Computed values

Within rev-vdW-DF2, an adlayer of atomic Ni on Ni-terminated δ-Ni2Si(100) (axes b < a < c) (slab cell with a surface area of 1.05 nm²) (remark: not checked against measurements) is found to have a mean formation energy per adsorbate (1.0 per nm², against Ni(s)) of 0.06 eV and a mean formation energy per adsorbate (22.9 per nm², against Ni(s)) of 0.17 eV.